PBEsol on HSE06 geometries predicts that cadmium substituting for gallium next to iron substituting for gallium (Cd(Ga)–Fe(Ga)) in hexagonal gallium(III) nitride (charge 0, spin 2, about C1 symmetry, nucleus: Ga with 4 N at 1.93 to 1.98 Å, 3.18 Å from the atom with the most spin) (remark: the isotropic part lacks core polarization) has an isotropic hf interaction constant a of ⁶⁹Ga of 14.6 MHz and a Ga-69 dipolar hyperfine constant A_dip (A∥ = A_iso + 2A_dip) of 1.77 MHz.